Computed values

compound & space group & case & method & remark & result \\
\hline
amorphous Ga-Zn oxide (Ga:Zn = 2:1) & - & O atom (neighbours Zn at 1.95 Å (which has 4 O), Zn at 1.98 Å (4 O), Zn at 2.09 Å (3 O), Zn at 2.09 Å (5 O); 2.67 Å from the defect) at interstitial H (charge -1; as H on metal; nearest metals Zn at 1.7 Å, Zn at 1.8 Å, Zn at 1.9 Å, Ga at 3.1 Å and Ga at 3.5 Å) & r2SCAN ΔSCF & not checked against measurements; a learned potential made the glass; usually not the lowest form at this charge; includes a lasting rearrangement of the glass; without the cell's charged background, about 0.2 eV higher per unit of positive charge & O 1s core-level binding energy shift relative to the O average in the defect-free film -1.07 eV \\
low-density a-InGaZnO4 model with ρ = 5.24 g·cm⁻³ & - & O atom (neighbours Ga at 1.85 Å (which has 4 O), Ga at 1.86 Å (4 O), In at 2.14 Å (5 O)), defect-free, quenched sample 7 & LAK ΔSCF on r2SCAN geometries & not checked against measurements; a learned potential made the glass & O 1s core-level binding energy shift relative to the O average in the defect-free film 0.27 eV \\
monoclinic HfO2 & P21/c & Ag on Hf's site, charge -1, atom: O with 3 Hf at 2.04 to 2.16 Å, 3.0 Å from the defect & r2SCAN ΔSCF & such values missed their lab check & O 1s XPS chemical shift vs. the equivalent site in the defect-free crystal -1.00 eV; O 1s core-level shift with respect to the site-averaged pristine bulk value -0.76 eV; initial-state O 1s binding-energy shift with respect to the corresponding site in the pristine crystal -0.94 eV; screening contribution to the O 1s binding-energy shift with respect to the corresponding site in the pristine crystal -0.06 eV \\
amorphous Al2O3 between TiN(001) electrodes with 5.2 more O per nm² & - & O atom (bonded to 2 Al at 1.83 to 1.91 Å and 1 Y at 2.26 Å; bonded to the added Y; 4.2 Å into the amorphous Al2O3 from the electrode's outer plane) at Y on Al's site (3.6 Å into the amorphous Al2O3 from the electrode's outer plane) in a stack & PBEsol ΔSCF on r2SCAN geometries & atoms' shifts narrowly missed their lab check; one small model of the interface; the stack has a lower, rebuilt form; includes a wider rearrangement of the stack; atoms move off their sites; the shift's zero is unsure by a few tenths of an eV & O 1s BE shift (reference: mean peak position in defect-free amorphous Al2O3, 3–5.5 Å from the metal) -0.75 eV; initial-state O 1s binding-energy shift with respect to the mean peak position 3–5.5 Å from the metal in amorphous Al2O3 without the defect -0.26 eV; final-state component of the O 1s CLS vs. the mean line in defect-free a-Al2O3 at 3–5.5 Å from the metal -0.49 eV \\
amorphous In-Ga-Zn oxide (In:Ga:Zn = 5:1:6) & - & O atom (neighbours In at 2.13 Å (which has 6 O), In at 2.17 Å (5 O), In at 2.18 Å (5 O), In at 2.23 Å (6 O)), defect-free, quenched sample 1 & LAK ΔSCF on r2SCAN geometries & not checked against measurements; a learned potential made the glass & O 1s core-level binding energy shift relative to the O average in the defect-free film 0.09 eV \\
bare (0001)-oriented ruthenium surface & - & O atom (in C4CrO4; bonded to C, and to Ru of the surface; O-C 1.22 Å, O-surface Ru 2.19 Å) of reacted Cr(CO)6 (split into C4CrO4 (on Ru) and 2 × CO (on Ru)), coverage 0.99 per nm² & PBEsol ΔSCF on r2SCAN+rVV10 geometries & not checked against measurements; other products may be lower & ΔE_B(O 1s) relative to C-bonded O in Cr(CO)6 gas with the surface's pre-adsorption work function added -3.68 eV \\
a-HfO2-coated WSe2 monolayer & - & O atom (bonded to 2 Hf at 1.98 to 2.01 Å with an angle of 104°; 5.5 Å into the amorphous HfO2 from the interface) in a stack & r2SCAN ΔSCF on HSE06+D3(BJ) geometries & atoms' shifts narrowly missed their lab check; one small model of the interface & core-level shift (CLS) of O 1s from its mean binding energy at interior sites of the amorphous HfO2 -0.57 eV \\
amorphous phase of In-Ga-Zn-O with 5:1:3 cation stoichiometry & - & O atom (neighbours Ga at 1.83 Å (which has 4 O), Zn at 1.95 Å (4 O), In at 2.04 Å (6 O); 2.49 Å from the defect) at interstitial H (charge -1; as H on metal; nearest metals Zn at 1.6 Å, Zn at 1.7 Å, Zn at 2.9 Å, In at 2.9 Å and Ga at 3.0 Å) & HSE06 ΔSCF on r2SCAN geometries & not checked against measurements; a learned potential made the glass; usually not the lowest form at this charge; without the cell's charged background, about 0.2 eV higher per unit of positive charge & O 1s core-level binding energy shift relative to the O average in the defect-free film -0.43 eV \\
amorphous Ga2O3 & - & O atom (of a hydroxyl; neighbours Ga at 1.89 Å (which has 4 O), Ga at 1.94 Å (5 O); H at 0.998 Å; 1.0 Å from the defect) at an O vacancy holding two H (charge +2; as one H on metal and a hydroxyl; the missing O was bonded to 3 Ga; nearest metals Ga at 1.8 Å, Ga at 1.9 Å, Ga at 2.2 Å, Ga at 2.8 Å and Ga at 2.9 Å) & LAK ΔSCF on r2SCAN geometries & a learned potential made the glass; without the cell's charged background, about 0.2 eV higher per unit of positive charge & O 1s core-level binding energy shift relative to the O average in the defect-free film 1.24 eV \\
amorphous phase of In-Ga-Zn-O with 2:1:1 cation stoichiometry & - & O atom (neighbours Zn at 1.89 Å (which has 3 O), Zn at 2.00 Å (4 O), In at 2.11 Å (5 O), In at 2.26 Å (6 O); 2.7 Å from the defect) at an O vacancy holding one H (charge +1; as H on metal; the missing O was bonded to 2 In and 2 Zn; nearest metals Zn at 2.0 Å, In at 2.2 Å, In at 2.2 Å, Zn at 2.5 Å and Zn at 3.5 Å) & r2SCAN ΔSCF & not checked against measurements; a learned potential made the glass; without the cell's charged background, about 0.2 eV higher per unit of positive charge & O 1s core-level binding energy shift relative to the O average in the defect-free film 0.77 eV \\
(101)-oriented α-cristobalite SiO2 with a single-silanol surface concentration of 4.9 × 10¹⁴ cm⁻² & - & O atom (in Cl3H2Hf2O3; bonded to 2 Hf) of the adsorbed product of the step Hf-O-H* + HfCl4 → Hf-O-HfCl3* + HCl (earlier: HfCl4 binds at O-H and loses Cl as HCl, then H2O replaces the grafted group's Cl with OH, releasing HCl (three times)), coverage 0.61 per nm² & HSE06 ΔSCF on r2SCAN+rVV10 geometries & not checked against measurements; the product may have lower forms & ΔBE(O 1s) vs. gas-phase H2O (reference O bonded to 2 H) -3.48 eV \\
amorphous oxide of In and Ga in the atomic ratio 1:5 & - & O atom (neighbours Ga at 1.87 Å (which has 5 O), Ga at 1.88 Å (4 O), Ga at 1.96 Å (4 O); 2.87 Å from the defect) at an O vacancy (charge +2; the missing O was bonded to 2 In and 2 Ga; nearest metals Ga at 2.0 Å, In at 2.4 Å, In at 3.0 Å, Ga at 3.1 Å and In at 3.3 Å) & r2SCAN ΔSCF & not checked against measurements; a learned potential made the glass; includes a lasting rearrangement of the glass; without the cell's charged background, about 0.2 eV higher per unit of positive charge & O 1s core-level binding energy shift relative to the O average in the defect-free film 0.29 eV \\
alpha-Al2O3 & R-3c, no. 167 & O-site As (AsO), charge +1, atom: O with 3 Al at 1.87 to 2.16 Å and 1 As at 1.98 Å, 2.0 Å from the defect & r2SCAN ΔSCF & such values missed their lab check & O 1s core-level shift (CLS) referenced to the ideal bulk crystal 0.66 eV; initial-state contribution to the O 1s core-level shift relative to the perfect crystal 1.50 eV; final-state contribution to the O 1s core-level shift relative to the perfect crystal -0.84 eV \\
SiO2/GaN(1-100) & - & O atom (bonded to 2 Si at 1.60 to 1.61 Å with an angle of 147°; 5.7 Å into the amorphous SiO2 from the interface) in a stack & PBEsol ΔSCF on HSE06 geometries & atoms' shifts narrowly missed their lab check; one small model of the interface & core-level shift (CLS) of O 1s from its mean binding energy at interior sites of the amorphous SiO2 -0.12 eV; O 1s binding energy shift without final-state screening, measured from the average line inside the amorphous SiO2 -0.11 eV; screening contribution to the O 1s binding energy shift relative to the average in the amorphous SiO2 interior -0.01 eV \\
bare C54-TiSi2(001) & - & O atom (bonded to C, and to Si and Ti of the surface) of intact adsorbed acetone, coverage 0.64 per nm² & r2SCAN ΔSCF on r2SCAN+rVV10 geometries & not checked against measurements; the thin slab distorts; the surface is metastable, as it has a lower form & core-level O 1s binding-energy shift (relative to O bonded to C in gaseous acetone, after adding the adsorbate-free surface's work function) -2.27 eV; initial-state part of the O 1s shift (relative to O bonded to C in gaseous acetone, after adding the adsorbate-free surface's work function) 1.20 eV; final-state (screening) part of the O 1s shift (relative to O bonded to C in gaseous acetone, after adding the adsorbate-free surface's work function) -3.47 eV \\
Si(001)–SiO2 interface & - & O atom (bonded to 2 Si at 1.60 Å with an angle of 152°; 3.9 Å from the defect's centre; 2.6 Å into the amorphous SiO2 from the interface) at an O vacancy (charge 0; 3.9 Å into the amorphous SiO2 from the interface) in a stack & PBEsol ΔSCF on HSE06 geometries & atoms' shifts narrowly missed their lab check; one small model of the interface & ΔBE(O 1s) vs. the interior mean of defect-free amorphous SiO2 -0.35 eV; initial-state part of ΔE_B(O 1s) w.r.t. the mean E_B of interior sites in amorphous SiO2 with the defect absent -0.13 eV; O 1s CLS, screening part (ref. mean line inside defect-free a-SiO2) -0.22 eV \\